Simulation summary

With r2SCAN, we obtain for TlBF4 (Pnma) a hole mass (along a) of 2.1 m_e, a hole mass (along c) of 5.2 m_e and a hole mass (along b) of 12 m_e. Calculations on YCu4Ga8 (I4/mmm, tetragonal) with r2SCAN yield a reflectance (450 nm) of 71 %, a reflectance (550 nm) of 72 %, a reflectance (633 nm) of 72 % and a reflectance (650 nm) of 72 %. With r2SCAN, we obtain for BaLa3Mg4 (Pmmm, orthorhombic) a mean Bader charge (Ba) of 0.78 e, a mean Bader charge (La) of 0.68 e and a mean Bader charge (Mg) of -0.71 e. Calculations on TlNiCl3 (P6_3/mmc, hexagonal) with r2SCAN+U shifted to the HSE06 gap yield an onset of direct absorption at 1 per μm of 4.32 eV, a calculated onset above band gap of 0.13 eV, an onset of direct absorption at 10 per μm of 4.51 eV, a direct absorption at 589 nm of 0.00 per μm and an efficiency of an ideal solar cell 0.5 μm thick by direct absorption of 0.0 %.